SiCl2F adsorbed on Si-terminated tetragonal WSi2(112) by optB88-vdW//rev-vdW-DF2 (remark: the same calculation in rev-vdW-DF2 missed its lab check; some starts fell apart, so it may be short-lived) => formation energy (against HF(g), SiH4(g), HCl(g) and H2(g)) -4.06 eV